Simulation summary

1. K2TiOF4 (space group P4mm): r2SCAN+rVV10 enthalpy of formation -3.39 eV/atom
2. BeSb2 (space group C2221): r²SCAN enthalpy of formation 0.04 eV/atom